Computed values

Al2 In1 P2 Sb1 (I-4m2), (100)-oriented surface, 6.2-Å-thick slab by HSE06 → mean distance to the nearest neighbour 2.450 Å, distance between the film's outermost nuclei 4.852 Å, shortest distance between two atoms 2.350 Å